Formula  Case  Method  Remark  Axial ⁶³Cu hyperfine coupling b (A∥ = a + 2b) [MHz]
rutile TiO2  substitutional copper on the titanium site (Cu_Ti), charge 0, spin 3/2, about C1 symmetry, nucleus: Cu with 6 O at 1.96 to 1.99 Å, part of the defect and with the most spin  PBEsol on HSE06 geometries  transition-metal guests' couplings missed their lab check; a lower, rearranged state exists; the orbital term is left out, and may be large  -6.26
hexagonal GaN  substitutional copper on the gallium site (Cu_Ga), charge 0, spin 1, about Cs symmetry, nucleus: Cu with 4 N at 1.96 to 1.99 Å, part of the defect and with the most spin  PBEsol on HSE06 geometries  transition-metal guests' couplings missed their lab check; the orbital term is left out, and may be large  41.4
α-quartz SiO2  substitutional copper on the silicon site (Cu_Si), charge 0, spin 3/2, about C2 symmetry, nucleus: Cu with 4 O at 1.78 to 1.79 Å, part of the defect and with the most spin  DD-PBE0 on HSE06 geometries  transition-metal guests' couplings missed their lab check; the orbital term is left out, and may be large  13.2